First-principles data

r²SCAN+SOC gives a neutral B_{i} center in Au7Cu2 in P-62m (27-site supercell, μ_Au at the Au-rich limit) (remark: doubtful: it includes the strain energy of another functional's geometry) a formation energy E_f of 1.23 eV.
hybrid DFT (HSE06) gives Nb2MnSi2 in P4/mbm (remark: not the ground state) a net magnetization of 0.64 μB/atom.
DFT (r2SCAN) predicts that a Zn_{Si} center (site 1 of 2) in coesite (SiO2) (1 of 8 replaced) has a cell spin magnetic moment of 2 Bohr magnetons and a largest atomic spin magnetic moment of 0.481 Bohr magnetons.
hybrid DFT (HSE06) predicts that the (0001) surface of Ca2RuZn6 in P-3m1 (5.8 Å film) (remark: doubtful: it includes the strain energy of another functional's geometry) has an E_surf of 0.76 J/m².
vdW-DF3-opt1 gives an Al_{Mg} center in MgTiTa in P4/nmm (Al doping level: 25%) an average DOS within approximately ±0.4 eV of the Fermi level of 0.975 states/eV per atom.
hybrid DFT (HSE06) predicts that MnIr2Ni6 in P-1 (remark: not the ground state; doubtful: it includes the strain energy of another functional's geometry) has a ΔE_f of -0.12 eV atom⁻¹.
DFT (r2SCAN) predicts that the (10-10) surface of Sc3IrGa5 in P-62m (5.7 Å film) has an E_surf of 1.61 J/m².
DFT (r2SCAN) gives the (11-20) surface of Li2TiN2 in P-3m1 (7.6 Å film) an ionization potential (IP) of 3.79 eV.
DFT (PBEsol) predicts that SrLaAl2O6 in P4/mmm has a volume of 10.8 Å^3/atom.
DD-PBE0 predicts that a Ru_{In} center in InSiTe3 in P-31m (1 of 6 replaced) (remark: doubtful: the step to a band edge, which was taken from another method's bands, may not hold here) has a calculated maximum gap around the Fermi energy of 0.347 eV.
r²SCAN+D3(BJ) predicts that SnGeSb4Te8 in Pm has an a of 7.417 angstrom, a lattice constant b of 4.284 angstrom and a unit cell dimension c of 14.32 angstrom.
DFT (PBEsol) predicts that Ga3Al2P3Sb2 in R3m has an average DOS within approximately ±0.4 eV of the Fermi level of 0.057 states/eV per atom.
DFT (r2SCAN) predicts that a Ga_{Si} center (site 1 of 2) in Nb3WSi2C6 in P3m1 (1 of 6 replaced) has an average DOS within approximately ±0.4 eV of the Fermi level of 0.391 states/eV per atom.
DFT (PBEsol) predicts that a neutral V_{As} center (site 2 of 2) in Al4NAs3 in C2 (48-atom supercell, elemental reference states) has a formation energy E_f of 1.08 eV.
DFT (PBEsol) predicts that Mg2Cd2PdPtCu6 in R3m has a calculated electronic band gap of 0.00 eV.
DFT (r2SCAN) predicts that CuP4 in P21/c has a closest atom–atom distance of 2.195 angstrom.